With ωB97M-V//r²SCAN+rVV10, we obtain for SiH2Cl2 on an initially clean TiO2(101) surface, anatase polymorph (non-dissociative adsorption, θ = 0.86 nm⁻²) (remark: not checked against measurements; at best metastable, as a reacted form is lower in r2SCAN+rVV10) an adsorption energy (negative if bound) of -0.79 eV.
Calculations on SiBrN(CH3)2 adsorbed on the Si-terminated TiSi(210) surface (b < c < a) with rev-vdW-DF2 (remark: this method missed its lab check) yield a formation energy (against CH4(g), NH3(g), SiH4(g), HBr(g) and H2(g)) of -0.82 eV.
With PBE0-D3(BJ)/SMD//B3LYP-D4, we obtain for HF2⁻ attack on SiH(SiH3)2-H (a cluster representing silicon) with Si–H cleavage in water (1 further explicit water, etchant at 1 mol/L, associative path) (remark: this method missed its lab check; B3LYP-D4 and ωB97M-V disagree, so the saddle may be misplaced; with so few waters the separated reactants lie too high, so the etchant seems too reactive) a Gibbs energy barrier at 25 °C (largest rise from the reactants or any minimum reached first) of 89.8 kJ/mol and a log10 of the Eyring rate per bond in s⁻¹ (25 °C, 1 mol/L of etchant) of -2.9.
Calculations on polar orthorhombic (Pca21) ZrO2 with Ba on 3.12% of the cation sites and compensating vacancies on 1.56% of the O sites (epitaxially strained to the (111) plane of the polar phase at +3% biaxial strain, in its own lowest-energy orientation, single Zr31BaO63 SQS) with r²SCAN+rVV10 yield an effective coordination number of Ba of 7.0, a mean bond length of Ba of 2.618 Å, an effective coordination number of Zr of 6.3, a mean bond length of Zr of 2.148 Å, an effective coordination number of O of 3.2 and a mean bond length of O of 2.150 Å.
With r²SCAN+rVV10//rev-vdW-DF2, we obtain for AlI2/Mo(111) (remark: the same calculation in rev-vdW-DF2 missed its lab check) a formation energy (against Al(s), HI(g) and H2(g)) of -5.73 eV.
With ωB97M-V without VV10//ωB97X-D3(BJ), we obtain for gaseous SnMe3Ph (name: trimethyl(phenyl)tin) (remark: not checked against measurements) a mean static electronic polarizability of 22.1 Å³.
With DFT (r2SCAN), we obtain for an H atom (of a hydroxyl; nearest O at 0.967 and 2.31 Å; its O has Zn at 1.97 Å (which has 4 O), In at 2.11 Å (5 O)) at interstitial H (charge +1; as a hydroxyl; nearest metals Zn at 2.5 Å, In at 2.6 Å, Ga at 2.6 Å, In at 3.3 Å and Ga at 3.4 Å) in In-Ga-Zn oxide (amorphous, 4:2:3 metal atomic ratio) (remark: such values missed their lab check, which had only other elements; a learned potential made the glass; includes a lasting rearrangement of the glass) a quadrupole coupling C_Q of ²H of 0.300 MHz and a field-gradient asymmetry η of 0.03.
Calculations on the gas-phase reaction CH3CHCHN(CH3)CH3 → HN(CH3)2 + CH3CCH with rev-vdW-DF2//PBE0-D3(BJ) (remark: not checked against measurements) yield a reaction enthalpy at 298 K of 156.3 kJ/mol.
Calculations on a single Al adatom on Al(100) with DFT (PBEsol) (remark: the same calculation in r2SCAN+rVV10 missed its lab check on metal adatoms) yield an adsorption energy from the free atom (negative if bound) of -3.303 eV.
Calculations on an In atom (with a share of the trapped electrons; neighbours O at 2.20, 2.26, 2.30 and 2.33 Å; nearest metal Zn at 2.67 Å; 1.78 Å from the defect) at an O vacancy holding one H (charge -1; as H on metal; the missing O was bonded to 1 In, 1 Ga and 1 Zn; nearest metals In at 1.8 Å, Zn at 1.9 Å, Ga at 2.1 Å, In at 2.7 Å and In at 3.5 Å) in amorphous InGaZnO4 with DFT (r2SCAN) (remark: such values missed their lab check, which had only other elements; a learned potential made the glass; it may ionize in a larger cell; metals trap two of the electrons, and in HSE06 such forms are almost never as stable as charge +1) yield a quadrupole coupling C_Q of ¹¹⁵In of -289 MHz and a field-gradient asymmetry η of 0.32.
Calculations on the etch step (*Si)2(*SiH)Si(CH3) + H2O(g) → (*Si)2Si(CH3)(OH) + *SiH2 (H2O breaking the Si-Si dimer bond) on H-terminated Si(100)-(2×1) (one H per dimer atom) (computational cell spanning 1.18 nm² in the surface plane) with transition-state theory on RPBE//r²SCAN+rVV10 (remark: r2SCAN+rVV10 missed its lab check on barriers) yield a log10 of the rate of crossing the barrier in s⁻¹ (from the gas at 1 Torr, per free site, 25 °C) of -29.6, a log10 of the rate of crossing the barrier in s⁻¹ (from the gas at 1 Torr, per free site, 250 °C) of -16.0 and a log10 of the rate of crossing the barrier in s⁻¹ (from the gas at 1 Torr, per free site, 600 °C) of -8.7.
With r²SCAN+rVV10, we obtain for a free-standing (111) film of 5 cation layers cut from polar orthorhombic (Pca21) Hf0.5Zr0.5O2 (polar axis c, Hf and Zr in alternate planes, with 1 × (O replaced by 2 Cl) on each face per 45 Å² cell) (remark: not checked against measurements) an energy of the crystal that it was cut from relative to the bulk monoclinic (P21/c) phase of 38.7 meV per cation.
With r²SCAN+rVV10, we obtain for the reaction Si-C + HF → Si-F + H-C of one molecule with one Si-C bond in hydrogenated amorphous silicon carbonitride (SiCN:H) with 21% H (modelled as Si46N32C26H28) (at one 2.03 Å bond picked for a low transition state, with the attacked Si bonded to 2 N and 2 C, and the leaving C to 4 Si at angles of 112°, 121° and 131° to the bond) (remark: this method missed its lab check on reaction energies; the glass is a bond-switching model; this glass's gap and easiest reactions may be those of defects) a free energy of reaction (each gas at 1 bar, 25 °C) of -1.13 eV, a free energy of reaction (each gas at 1 bar, 400 °C) of -0.51 eV and a free energy of reaction (each gas at 1 bar, 900 °C) of 0.29 eV.
Calculations on a Ca-site vacancy in fluorite calcium fluoride (ground-state configuration in each charge state) with DD-r²SCAN (remark: not checked against measurements) yield an isotropic principal value of the elastic dipole (positive if it expands the crystal) (charge -2, Fermi level at the valence band top) of 10.3 eV.
Calculations on wz-AlN with a cation-site La concentration of 25% (unstressed, disorder represented by a single Al36La12N48 quasirandom cell) with DFT (LDA) (remark: the same calculation in r2SCAN+rVV10 missed its lab check) yield an electromechanical coupling kt² of 4.2 %.
With HISS, we obtain for fluorine substituting for oxygen in amorphous indium gallium oxide with In:Ga = 3:1 (O site originally coordinated by four In atoms at 2.15, 2.16, 2.17 and 2.21 Å) (remark: a learned potential made the glass; not checked against measurements; one site in one model) a reaction energy of filling the O vacancy (negative if favourable) (from ½F2, charge 0 when empty and +1 when filled, Fermi level at the conduction band minimum) of -4.74 eV and a reaction energy of filling the O vacancy (negative if favourable) (from ½F2, charge +2 when empty and +1 when filled, Fermi level at the conduction band minimum) of -5.36 eV.
With PW6B95-D3(BJ)//ωB97X-D3(BJ), we obtain for the product complex of the gas-phase ligand exchange Ru(Me-amd)2(CO)2 + AlH3 → RuH(Me-amd)(CO)2 + AlH2(Me-amd) (singlet; Me-amd: N,N'-dimethylacetamidinate) (remark: not checked against measurements) an enthalpy at 298 K relative to the separated reactants of -243.7 kJ/mol.
With DFT (PBEsol), we obtain for wurtzite GaN co-doped with Ca (16.7% of cation sites) and Nb (8.33% of cation sites) (unstressed, disorder represented by a single Ga36Ca8Nb4N48 quasirandom cell) (remark: not checked against measurements) a static permittivity perpendicular to c (at fixed strain) of 12.07 and a static permittivity along c (at fixed strain) of 13.71.
Calculations on bis(ethylcyclopentadienyl)ruthenium adsorbed on a full inhibitor layer of trimethoxy(propyl)silane (bound by Si(nPr)(OMe)3 + H* → SiC5H13O2* + CH4O; 2.3 per nm²) on m-ZrO2(-111) hydroxylated with 4.5 bridging OH nm⁻² (cell footprint 1.33 nm²) with r²SCAN+rVV10 (remark: not checked against measurements; includes a rearrangement of the surface) yield a molecular adsorption energy (negative if bound) of -0.69 eV.
Calculations on the Si-C bond-breaking step in wet etching of low-k OSG (modeled by the SiF3-CH3 cluster) by aqueous F⁻ (4 added explicit waters, c(etchant) = 1 mol/L, along the associative path) with DLPNO-CCSD(T)/CBS//B3LYP-D4 plus ωB97M-V/SMD solvation (remark: this method missed its lab check) yield a Gibbs energy barrier at 25 °C (largest rise from the reactants or any minimum reached first) of 129.6 kJ/mol and a log10 of the Eyring rate per bond in s⁻¹ (25 °C, 1 mol/L of etchant) of -9.9.
Calculations on isolated Co(ads) on biaxially strained Cu(100) (ε = −1.5%, compressive) with RPBE (remark: the same calculation in r2SCAN+rVV10 missed its lab check on metal adatoms) yield an adsorption energy from the free atom (negative if bound) of -2.598 eV.
With transition-state theory on r²SCAN+rVV10, we obtain for an Ag self-adatom at a close-packed step on Ag(100) (remark: this method missed its lab check on barriers; the prefactor is assumed, and may be tenfold off) a rate per path of descending the step by exchange (25 °C) of 6000 s⁻¹, a rate per path of descending the step by exchange (100 °C) of 320000 s⁻¹, a rate per path of descending the step by exchange (250 °C) of 3e+07 s⁻¹ and a rate per path of descending the step by exchange (400 °C) of 3.7e+08 s⁻¹.
Calculations on an N atom (bonded to 3 Si at 1.74 to 1.78 Å; 2.9 Å from the defect's centre; 4.2 Å into the amorphous Si3N4 from the interface at the Ga face (0001) of GaN) at an N vacancy (charge 0; spin moment 1 μB; 5.1 Å into the amorphous Si3N4 from the interface at the Ga face (0001) of GaN) in a stack of GaN with Si3N4 films on its polar faces with r²SCAN ΔSCF on HSE06 geometries (remark: atoms' shifts narrowly missed their lab check; one small model of the interface; the mean of any spin-split line; includes a wider rearrangement of the stack; atoms move off their sites; includes this model's interface dipole) yield a core-level N 1s binding-energy shift (relative to the mean line inside the GaN without the defect) of 0.08 eV.
With PBE0-D3(BJ) on r²SCAN+rVV10 geometries, we obtain for one H2 molecule in Si27C18O45H54 supercell representing low-k OSG (SiCOH) with 2 terminal methyls per 3 Si (lowest-energy site in one cell, centered 2.69 Å from the nearest atom of the pristine glass, shortest H–H contact 2.53 Å) (remark: not checked against measurements; the glass is a bond-switching model) a solution energy (from the free gas, negative if bound) of -0.13 eV.